Relaxed structures from a DFT study of In on Ga's site at the Ga core of the 90° Shockley partial in GaP (F-43m)

They can include metastable forms and reference structures, such as a clean host or a free molecule. Learned potentials proposed many of the starting structures, and made any amorphous part.

The defect in the dipole's cell (Ga287InP288, charge +2), relaxed in r2SCAN:
576
Lattice="18.8726 -18.9398 0.0166 21.1277 18.9398 -0.0294 0 0 15.4207" pbc="T T T"
P 10.557 -9.871 0.018
P 17.275 -9.854 0.008
Ga 19.506 -9.073 0.006
P 19.54 -6.707 0.011
P 26.156 -6.717 0.008
Ga 28.372 -5.959 0.028
Ga 8.264 -5.914 0.016
Ga 21.769 -5.919 0.008
P 8.184 -3.55 0.015
P 21.89 -3.553 0.008
P 28.434 -3.593 0.021
P 34.831 -3.641 -0.008
Ga 3.655 -2.763 0.005
Ga 17.479 -2.759 0.003
Ga 24.122 -2.758 0
P 3.365 -0.398 0
P 17.82 -0.406 0.014
Ga 7.616 0.423 0.031
P 34.086 2.713 -0.001
P 20.342 2.761 0.007
P 13.849 2.915 0.037
Ga 16.042 3.635 0.032
Ga 22.586 3.561 0
P 22.688 5.92 0.003
P 29.433 5.855 0.033
P 16.09 5.971 0.024
Ga 11.683 6.746 0.009
Ga 18.298 6.736 0.011
Ga 24.928 6.697 0.005
Ga 31.679 6.676 -0.002
P 11.672 9.074 0.004
P 18.303 9.085 0.01
P 24.956 9.063 -0.001
Ga 13.883 9.83 0.039
Ga 27.191 9.848 0.009
Ga 20.513 9.873 -0.002
P 20.465 12.232 -0.009
P 27.161 12.219 -0.009
Ga 16.049 12.953 -0.003
Ga 22.679 13.019 -0.014
Ga 18.122 16.153 -0.026
Ga 29.419 3.467 0.089
P 13.851 12.172 0.075
Ga 30.655 -2.891 0.226
Ga 13.391 0.635 0.316
P 31.26 -0.6 0.748
Ga 11.193 0.608 1.431
P 33.328 -0.598 1.636
P 11.778 -3.452 1.817
P 16.334 -16.167 1.924
Ga 18.552 -15.369 1.924
P 18.434 -13.011 1.928
P 25.048 -12.979 1.909
Ga 13.915 -12.253 1.935
Ga 20.651 -12.227 1.925
P 13.907 -9.864 1.931
P 20.613 -9.866 1.93
P 27.219 -9.85 1.924
Ga 16.151 -9.066 1.936
Ga 22.827 -9.074 1.93
Ga 29.437 -9.126 1.942
P 29.428 -6.796 1.944
P 9.45 -6.653 1.938
P 16.184 -6.689 1.942
P 22.853 -6.715 1.934
Ga 18.435 -5.914 1.939
Ga 25.068 -5.939 1.933
Ga 11.707 -5.842 1.886
P 25.16 -3.577 1.929
P 4.825 -3.537 1.938
P 18.555 -3.546 1.944
Ga 33.747 -2.919 1.932
Ga 20.809 -2.752 1.931
Ga 27.374 -2.824 1.942
Ga 14.122 -2.703 1.921
P 27.702 -0.466 1.871
P 21.133 -0.397 1.915
Ga 4.46 0.405 1.945
Ga 23.404 0.403 1.863
Ga 37.766 0.414 1.871
P 4.084 2.759 1.906
P 17.062 2.766 1.949
P 23.7 2.754 1.917
P 10.574 2.852 1.875
Ga 32.843 3.43 1.928
Ga 25.982 3.517 1.922
Ga 6.245 3.619 1.887
Ga 19.276 3.564 1.941
Ga 12.735 3.702 1.936
P 32.797 5.832 1.916
P 19.371 5.922 1.937
P 26.057 5.89 1.926
P 12.776 6.02 1.946
Ga 21.591 6.718 1.932
Ga 8.368 6.757 1.89
P 21.617 9.08 1.927
P 28.334 9.054 1.936
Ga 17.194 9.855 1.938
Ga 23.842 9.869 1.925
P 17.149 12.205 1.933
P 23.81 12.236 1.915
Ga 19.347 13.006 1.919
Ga 26.038 13.034 1.919
P 19.233 15.365 1.901
Ga 21.425 16.17 1.893
P 21.128 18.533 1.865
Ga 9.44 -9.049 1.951
Ga 31.624 -6.048 2.046
Ga 7.056 -2.701 1.967
P 14.651 -0.386 2.009
Ga 16.846 0.406 1.974
Ga 14.993 6.736 1.95
Ga 28.313 6.663 1.965
P 14.99 9.073 1.96
P 6.755 -0.337 2.054
P 30.494 2.65 2.067
P 31.583 -3.712 2.176
Ga 29.856 0.363 2.378
P 11.353 -0.372 3.586
P 36.601 -0.412 3.739
Ga 26.594 0.381 3.75
Ga 34.303 0.388 3.706
P 12.811 -6.642 3.845
Ga 3.626 -2.772 3.849
Ga 10.741 -2.665 3.785
P 3.295 -0.411 3.817
P 24.384 -0.413 3.828
Ga 1.068 0.404 3.812
P 34.058 2.736 3.832
P 13.761 2.77 3.834
P 7.291 2.893 3.827
Ga 36.307 3.555 3.817
Ga 9.475 3.687 3.799
P 9.472 6.016 3.809
P 24.977 9.082 3.848
P 20.454 12.216 3.845
P 27.216 12.278 3.84
Ga 22.666 13.006 3.838
P 22.547 15.366 3.822
Ga 18.12 16.172 3.818
P 19.654 -16.175 3.851
Ga 21.857 -15.377 3.853
P 15.071 -13.02 3.858
P 21.749 -13.022 3.854
Ga 17.305 -12.226 3.856
Ga 23.948 -12.227 3.852
P 10.561 -9.881 3.87
P 17.274 -9.858 3.861
P 23.908 -9.877 3.857
Ga 19.506 -9.076 3.859
Ga 26.112 -9.106 3.855
Ga 12.792 -9.037 3.857
P 26.112 -6.769 3.861
P 19.538 -6.711 3.864
Ga 28.331 -6.085 3.869
Ga 15.075 -5.877 3.874
Ga 21.766 -5.921 3.861
Ga 8.332 -5.795 3.865
P 28.324 -3.767 3.856
P 21.88 -3.558 3.859
P 34.837 -3.617 3.875
P 15.172 -3.502 3.892
P 8.354 -3.377 3.859
Ga 24.109 -2.771 3.853
Ga 17.466 -2.741 3.878
P 17.826 -0.392 3.935
Ga 13.553 0.394 3.926
Ga 20.085 0.404 3.879
P 27.076 2.709 3.874
P 20.358 2.759 3.863
Ga 15.968 3.558 3.866
Ga 22.6 3.556 3.85
P 29.429 5.849 3.917
P 16.055 5.914 3.871
P 22.701 5.921 3.853
Ga 18.268 6.701 3.862
Ga 24.942 6.708 3.851
Ga 31.682 6.664 3.852
Ga 11.675 6.764 3.866
P 11.666 9.093 3.867
P 18.288 9.056 3.86
Ga 13.887 9.815 3.893
Ga 20.498 9.856 3.854
Ga 27.217 9.888 3.855
P 13.867 12.148 3.93
Ga 16.047 12.967 3.866
Ga 7.743 0.588 4.041
Ga 29.404 3.462 3.985
Ga 30.439 -2.92 4.105
P 29.872 -0.614 4.649
Ga 9.943 0.591 5.157
P 27.797 -0.608 5.516
Ga 7.003 -2.719 5.75
P 33.424 -0.464 5.684
P 6.464 -0.4 5.74
Ga 37.721 0.402 5.682
P 10.531 2.829 5.689
Ga 8.367 6.749 5.746
Ga 21.415 16.171 5.744
P 21.105 18.536 5.7
P 16.307 -16.176 5.777
Ga 18.533 -15.378 5.78
P 18.422 -13.017 5.786
P 25.043 -12.981 5.791
Ga 13.949 -12.214 5.79
Ga 20.642 -12.232 5.785
P 20.605 -9.871 5.789
P 27.219 -9.852 5.784
P 13.923 -9.837 5.786
Ga 9.439 -9.053 5.793
Ga 16.164 -9.058 5.791
Ga 22.819 -9.082 5.786
Ga 29.432 -9.107 5.809
P 29.427 -6.774 5.816
P 9.447 -6.658 5.786
P 16.196 -6.688 5.795
P 22.841 -6.726 5.79
Ga 25.057 -5.965 5.791
Ga 18.444 -5.915 5.794
Ga 11.697 -5.832 5.787
P 4.789 -3.57 5.768
P 18.565 -3.552 5.8
P 25.127 -3.612 5.789
P 11.748 -3.437 5.794
Ga 27.336 -2.915 5.767
Ga 20.817 -2.757 5.793
Ga 33.73 -2.828 5.788
Ga 14.066 -2.685 5.84
P 21.143 -0.404 5.804
Ga 4.279 0.395 5.774
Ga 23.38 0.413 5.777
P 4.067 2.763 5.767
P 17.033 2.759 5.796
P 23.684 2.762 5.786
Ga 19.263 3.55 5.785
Ga 25.95 3.544 5.777
Ga 32.927 3.538 5.8
Ga 6.239 3.615 5.771
Ga 12.727 3.594 5.752
P 12.759 5.942 5.774
P 19.362 5.911 5.787
P 26.046 5.908 5.785
P 32.848 5.904 5.778
Ga 14.969 6.705 5.796
Ga 21.586 6.704 5.779
Ga 28.299 6.686 5.818
P 14.98 9.049 5.815
P 21.61 9.066 5.778
P 28.329 9.067 5.788
Ga 17.187 9.833 5.786
Ga 23.837 9.851 5.774
P 17.15 12.183 5.782
P 23.796 12.216 5.764
Ga 19.341 13.005 5.769
Ga 26.021 13.009 5.759
P 19.223 15.368 5.75
Ga 31.633 -6.038 5.869
Ga 16.685 0.411 5.855
P 30.691 2.7 5.925
P 31.602 -3.699 5.951
P 14.387 -0.331 5.982
Ga 31.286 0.407 6.228
P 9.767 -0.375 7.351
Ga 10.381 -2.672 7.618
P 24.542 -0.412 7.64
P 36.744 -0.42 7.65
Ga 7.555 0.376 7.623
Ga 26.85 0.384 7.587
Ga 34.538 0.371 7.567
Ga 9.486 3.647 7.611
P 19.647 -16.177 7.709
Ga 21.852 -15.378 7.709
P 15.076 -13.013 7.719
P 21.754 -13.018 7.714
Ga 17.308 -12.222 7.718
Ga 23.95 -12.196 7.711
P 10.558 -9.871 7.726
P 17.275 -9.855 7.72
P 23.923 -9.847 7.716
Ga 19.507 -9.073 7.719
Ga 26.137 -9.073 7.713
Ga 12.794 -9.047 7.718
P 12.822 -6.658 7.709
P 19.54 -6.707 7.724
P 26.156 -6.72 7.721
Ga 28.371 -5.959 7.737
Ga 8.257 -5.915 7.705
Ga 15.084 -5.897 7.728
Ga 21.77 -5.92 7.721
P 8.169 -3.555 7.68
P 21.89 -3.554 7.72
P 28.435 -3.594 7.731
P 34.83 -3.643 7.701
P 15.192 -3.527 7.742
Ga 3.627 -2.778 7.697
Ga 17.476 -2.758 7.733
Ga 24.122 -2.759 7.711
P 3.259 -0.42 7.713
P 17.811 -0.406 7.742
Ga 1.023 0.396 7.69
Ga 20.057 0.405 7.716
P 27.114 2.728 7.679
P 34.085 2.712 7.711
P 7.342 2.76 7.665
P 20.339 2.757 7.717
P 13.819 2.889 7.706
Ga 16.018 3.615 7.717
Ga 22.584 3.558 7.71
Ga 36.311 3.564 7.693
P 22.685 5.917 7.712
P 29.434 5.855 7.741
P 9.465 5.979 7.664
P 16.077 5.954 7.723
Ga 11.674 6.732 7.689
Ga 18.286 6.724 7.713
Ga 24.926 6.693 7.713
Ga 31.68 6.676 7.707
P 11.668 9.064 7.705
P 18.294 9.074 7.716
P 24.953 9.058 7.707
Ga 13.878 9.824 7.74
Ga 27.189 9.843 7.714
Ga 20.504 9.863 7.705
P 20.454 12.222 7.697
P 27.155 12.212 7.693
Ga 16.047 12.95 7.704
Ga 22.666 13.006 7.689
P 22.545 15.367 7.673
Ga 18.121 16.151 7.684
Ga 29.42 3.467 7.798
P 13.849 12.167 7.782
Ga 30.656 -2.892 7.936
Ga 13.37 0.602 7.963
P 31.263 -0.6 8.458
Ga 11.112 0.633 8.97
P 33.33 -0.599 9.348
P 6.589 -0.464 9.547
P 10.581 2.877 9.524
P 16.33 -16.17 9.639
Ga 18.548 -15.372 9.641
P 18.433 -13.014 9.643
P 25.054 -12.999 9.624
Ga 13.914 -12.256 9.647
Ga 20.649 -12.227 9.641
P 13.907 -9.867 9.645
P 20.614 -9.867 9.643
P 27.223 -9.866 9.637
Ga 22.827 -9.074 9.645
Ga 29.439 -9.131 9.645
P 9.435 -6.657 9.638
P 22.855 -6.716 9.646
Ga 25.07 -5.941 9.644
Ga 11.68 -5.802 9.605
P 4.768 -3.589 9.633
P 25.163 -3.579 9.639
P 11.697 -3.382 9.555
Ga 33.748 -2.92 9.643
Ga 6.992 -2.802 9.609
Ga 20.815 -2.754 9.645
P 27.705 -0.466 9.581
P 21.138 -0.4 9.631
Ga 4.359 0.395 9.622
Ga 23.408 0.402 9.575
Ga 37.758 0.411 9.596
P 4.094 2.757 9.617
P 23.7 2.753 9.627
Ga 32.842 3.429 9.639
Ga 25.982 3.515 9.631
Ga 6.272 3.592 9.579
Ga 19.271 3.561 9.646
Ga 12.733 3.727 9.575
P 32.796 5.832 9.627
P 19.362 5.918 9.643
P 26.055 5.886 9.635
P 12.776 6.037 9.639
Ga 8.376 6.736 9.595
Ga 14.996 6.744 9.645
Ga 21.584 6.709 9.639
P 28.33 9.048 9.644
P 21.605 9.069 9.635
Ga 23.83 9.85 9.632
Ga 17.195 9.856 9.644
P 17.148 12.206 9.642
P 23.786 12.211 9.621
Ga 19.345 13.004 9.628
Ga 26.01 12.992 9.619
P 19.23 15.363 9.612
Ga 21.422 16.166 9.604
P 21.115 18.529 9.602
Ga 9.436 -9.053 9.654
Ga 16.152 -9.072 9.65
P 29.428 -6.8 9.652
P 16.188 -6.695 9.659
Ga 18.438 -5.919 9.654
P 18.561 -3.551 9.662
Ga 27.377 -2.825 9.652
Ga 14.065 -2.723 9.661
P 14.576 -0.384 9.723
Ga 16.825 0.414 9.692
P 17.045 2.772 9.651
Ga 28.312 6.659 9.673
P 14.99 9.078 9.664
Ga 31.625 -6.051 9.754
P 30.494 2.65 9.777
P 31.583 -3.714 9.885
Ga 29.859 0.362 10.088
P 10.464 -0.327 11.236
Ga 34.301 0.387 11.421
P 12.8 -6.633 11.546
Ga 10.505 -2.701 11.502
P 24.39 -0.414 11.537
P 36.599 -0.413 11.463
Ga 1.082 0.4 11.542
In 7.887 0.421 11.485
Ga 26.599 0.38 11.46
P 34.056 2.735 11.545
P 7.378 2.898 11.527
P 13.769 2.914 11.544
Ga 36.305 3.552 11.53
Ga 9.547 3.685 11.471
P 9.499 6.01 11.526
P 27.175 12.233 11.548
Ga 22.666 13.003 11.55
P 22.546 15.363 11.535
Ga 18.123 16.172 11.532
P 19.665 -16.178 11.565
Ga 21.869 -15.382 11.563
P 15.071 -13.024 11.569
P 21.755 -13.027 11.567
Ga 17.305 -12.23 11.568
Ga 23.956 -12.235 11.56
P 10.556 -9.879 11.579
P 17.277 -9.865 11.572
P 23.913 -9.884 11.568
Ga 19.507 -9.08 11.571
Ga 26.117 -9.113 11.565
Ga 12.786 -9.034 11.563
P 26.115 -6.775 11.572
P 19.544 -6.716 11.574
Ga 28.334 -6.088 11.579
Ga 8.281 -5.876 11.568
Ga 15.07 -5.886 11.585
Ga 21.77 -5.922 11.571
P 28.325 -3.77 11.566
P 21.888 -3.561 11.569
P 34.839 -3.615 11.587
P 8.224 -3.489 11.555
P 15.164 -3.507 11.6
Ga 3.628 -2.787 11.562
Ga 24.115 -2.771 11.563
Ga 17.464 -2.746 11.588
P 3.32 -0.422 11.553
P 17.812 -0.393 11.643
Ga 20.083 0.405 11.587
Ga 13.833 0.618 11.649
P 27.077 2.709 11.584
P 20.35 2.759 11.571
Ga 16.02 3.617 11.574
Ga 22.596 3.552 11.559
P 29.427 5.849 11.628
P 22.693 5.915 11.562
P 16.065 5.957 11.58
Ga 18.284 6.719 11.571
Ga 24.934 6.694 11.561
Ga 31.679 6.665 11.563
Ga 11.692 6.78 11.568
P 11.672 9.104 11.575
P 18.291 9.069 11.57
P 24.961 9.064 11.557
Ga 13.894 9.821 11.602
Ga 20.502 9.86 11.564
Ga 27.199 9.855 11.565
P 13.869 12.152 11.64
P 20.454 12.218 11.556
Ga 16.05 12.969 11.577
Ga 29.404 3.462 11.696
Ga 30.44 -2.922 11.815
P 29.874 -0.615 12.359
P 27.799 -0.609 13.227
Ga 10.58 0.621 13.336
P 33.419 -0.465 13.396
Ga 37.733 0.403 13.4
P 10.592 2.918 13.445
P 21.125 18.538 13.427
P 16.312 -16.176 13.488
Ga 18.539 -15.381 13.489
P 18.425 -13.02 13.497
P 25.061 -12.995 13.494
Ga 13.948 -12.217 13.496
Ga 20.644 -12.235 13.495
P 20.607 -9.873 13.499
P 27.226 -9.858 13.494
P 13.923 -9.841 13.487
Ga 9.435 -9.059 13.509
Ga 16.165 -9.064 13.497
Ga 22.82 -9.083 13.493
Ga 29.437 -9.107 13.523
P 29.428 -6.774 13.528
P 9.431 -6.664 13.499
P 16.2 -6.695 13.498
P 22.843 -6.727 13.5
Ga 25.058 -5.965 13.499
Ga 18.447 -5.92 13.5
Ga 11.679 -5.831 13.482
P 4.784 -3.581 13.491
P 18.572 -3.556 13.5
P 25.129 -3.612 13.499
P 11.697 -3.418 13.457
Ga 27.338 -2.916 13.477
Ga 7.006 -2.781 13.504
Ga 20.823 -2.758 13.498
Ga 33.729 -2.829 13.499
Ga 14.031 -2.694 13.52
P 6.636 -0.434 13.525
P 21.149 -0.405 13.505
Ga 4.398 0.394 13.464
Ga 23.384 0.413 13.482
P 4.107 2.757 13.467
P 17.031 2.779 13.511
P 23.683 2.762 13.495
Ga 25.95 3.543 13.487
Ga 32.925 3.538 13.511
Ga 6.282 3.598 13.48
Ga 19.271 3.557 13.498
Ga 12.801 3.679 13.531
P 19.363 5.918 13.499
P 26.044 5.906 13.497
P 32.845 5.904 13.488
P 12.776 6.003 13.497
Ga 8.382 6.742 13.462
Ga 14.995 6.735 13.52
Ga 21.588 6.706 13.491
Ga 28.298 6.682 13.531
P 14.989 9.072 13.53
P 21.61 9.068 13.49
P 28.324 9.062 13.501
Ga 17.198 9.846 13.5
Ga 23.836 9.849 13.487
P 17.157 12.194 13.495
P 23.794 12.214 13.478
Ga 19.348 13.012 13.483
Ga 26.019 12.997 13.476
P 19.233 15.374 13.464
Ga 21.428 16.174 13.462
Ga 31.635 -6.038 13.581
Ga 16.694 0.431 13.562
P 30.689 2.7 13.636
P 31.602 -3.699 13.662
P 14.316 -0.317 13.694
Ga 31.283 0.407 13.94
P 9.838 -0.418 15.256
P 24.54 -0.412 15.349
Ga 26.849 0.384 15.297
Ga 34.536 0.373 15.275
P 19.663 -16.177 15.413
Ga 21.868 -15.384 15.412
P 15.075 -13.012 15.426
P 21.76 -13.021 15.418
Ga 17.308 -12.221 15.427
Ga 23.954 -12.197 15.411
P 23.925 -9.847 15.419
Ga 12.796 -9.054 15.417
Ga 26.137 -9.069 15.419
P 12.825 -6.669 15.393
Ga 15.085 -5.899 15.421
P 15.196 -3.527 15.412
Ga 10.422 -2.747 15.361
P 36.741 -0.42 15.357
Ga 1.09 0.401 15.396
Ga 20.064 0.408 15.41
P 27.113 2.728 15.389
P 7.362 2.786 15.399
Ga 36.312 3.565 15.401
Ga 9.511 3.661 15.406
P 9.477 5.99 15.389
P 22.567 15.381 15.391
